Ti3Co (space group Cmcm) by r2SCAN → max. atomic-sphere spin moment ms 0.59 μB
C7H7BrN2O (space group P21) by r2SCAN+rVV10 → energy separation ΔE to the next valence band 0.04 eV
Sr2MnCrO6 (space group P4/mmm) by r2SCAN+U → formation enthalpy -2.57 eV atom⁻¹
La3Ni2Ge4 (space group C2/m) by r2SCAN → occupation n_5d per La atom 2.1, La 5d-band center vs. EF (occupied states) -2.22 eV, occupation n_4f per La atom 0.2, La 4f-band center vs. EF (occupied states) -1.45 eV, occupation n_3d per Ni atom 8.9, Ni 3d-band center vs. EF (occupied states) -1.65 eV
ScAu8Al2 (space group C2/m) by r2SCAN → Au–Al nearest-neighbor distance 2.67 angstrom, Sc–Au nearest-neighbor distance 2.81 angstrom
HfZr2InB (space group P4/mmm) by r2SCAN → resistivity–mean free path product along the worst axis 18.2 ×10⁻¹⁶ Ω m²
Ce2CS (space group R-3m) by r2SCAN → Ce–C nearest-neighbor distance 2.64 angstrom, Ce–S nearest-neighbor distance 2.92 angstrom
Zr2TiNb (space group P4/mmm) by r2SCAN → formation enthalpy 0.10 eV atom⁻¹
La4Rh6O19 (space group I23) by r2SCAN → local magnetic moment on Rh 0.65 μB
BaLaAgSe2S (space group Cmcm) by r2SCAN+rVV10 → B0 50 GPa
Cs2Cd3ZnF12 (space group R-3m) by r2SCAN → formation enthalpy -2.35 eV atom⁻¹
Sr2PbSnSe4 (space group P2/m) by r2SCAN+rVV10 → Sn–Se nearest-neighbor distance 3.06 angstrom, Pb–Se nearest-neighbor distance 3.09 angstrom, Sr–Se nearest-neighbor distance 3.09 angstrom
Zr3Ge (space group I-4) by r2SCAN (remark: metallic, and in good metals electrons carry most of the heat) → B/G 1.97, speed of longitudinal sound waves 5.30 km/s, transverse speed of sound 2.92 km/s, average acoustic velocity 3.25 km/s, Debye characteristic temperature 350 K, κL,min 0.81 W/mK
LaGaAl2 (space group Ama2) by r2SCAN → imaginary part of the interband dielectric function at 0.5 eV 37, imaginary part of the interband dielectric function at 0.75 eV 35, imaginary part of the interband dielectric function at 1 eV 40, imaginary part of the interband dielectric function at 1.25 eV 38, imaginary part of the interband dielectric function at 1.5 eV 42, imaginary part of the interband dielectric function at 2 eV 27
NaSb(PO4)2 (space group C2/m) by r2SCAN → electron effective mass along b 0.51 mₑ, electron m* at 6° relative to the a axis 1.4 mₑ, effective electron mass at 6° to the ab-plane normal 2.1 mₑ
Zr3Pt2AuZn3 (space group P-62m) by r2SCAN → resistivity–mean free path product along the worst axis 33.1 ×10⁻¹⁶ Ω m²
KAcSnO4 (space group I4mm) by r2SCAN → energy above the convex hull 1 meV/atom, cohesive energy per atom 5.22 eV atom⁻¹, density ρ 6.92 g/cm3, energy of formation including the spin-orbit interaction -2.500 eV atom⁻¹
Hf6PdSn (space group Pm-3) by r2SCAN → shear modulus G 51.8 GPa, modulus of elasticity 135 GPa, lateral contraction ratio ν 0.31, density ρ 13 g/cm3, incompressibility K 118 GPa, elastic anisotropy index Aᵁ 0.64
Pd8SiTe2 (space group C2/m) by r2SCAN → Bader volume averaged over Pd sites 16.5 Å3, Bader volume averaged over Si sites 10.8 Å3, Bader volume averaged over Te sites 19.3 Å3
BeZnSn2As4 (space group I-42m) by r2SCAN → shear modulus G 40.6 GPa, modulus of elasticity 101 GPa, lateral contraction ratio ν 0.24, density ρ 5.35 g/cm3, incompressibility K 65.9 GPa, elastic anisotropy index Aᵁ 0.45
Sr2ZrPt4Ga3 (space group P-4m2) by r2SCAN → Sr 4d partial density of states at the Fermi level per eV per Sr atom 0.50, Zr 4d partial density of states at the Fermi level per eV per Zr atom 1.34, Pt 5d partial density of states at the Fermi level per eV per Pt atom 0.45, Ga 4s partial density of states at the Fermi level per eV per Ga atom 0.047, Ga 4p partial density of states at the Fermi level per eV per Ga atom 0.59
Ca4Mg3 (space group P6/mmm) by r2SCAN → average net Bader charge per Ca atom 0.72 e, average net Bader charge per Mg atom -0.96 e
Gd2ICl5 (space group Pm) by r2SCAN+rVV10 → occupied Cl 3p band centre relative to the VBM -2.67 eV
Ti5NbGa4 (space group P4/mmm) by r2SCAN → volume-normalised absorption cross-section of a small spherical particle in water over 400–700 nm 14 μm²/μm³, volume-normalised absorption cross-section of a small spherical particle in water over 700–1350 nm 4.1 μm²/μm³